First-principles data

Ti2CoNiSi2 (space group Amm2) / PBEsol / calculated band-gap energy 0.00 eV
Sn (space group I4/mmm) / MACE-MPA-0+D3(BJ) (machine-learned potential) / isotropic shear modulus μ (Hill approximation) 11.16 GPa / Young's modulus E in the Hill approximation 30.59 GPa / C11 43.53 GPa / C12 34.97 GPa / C13 35.64 GPa / C33 63.54 GPa [experiment: Sn (I41/amd): Young's modulus 44.3 GPa (tensile); Sn (tetragonal, I41/amd): shear modulus 18.4 GPa]
VWMo2S8 (space group P-6m2) / LDA (remark: doubtful: it includes the strain energy of another functional's geometry) / ΔEf -1.06 eV atom⁻¹
NbSe2F (space group P4/mmm) / SevenNet-l3i5 (machine-learned potential) / θD from the mean sound velocity 261.2 K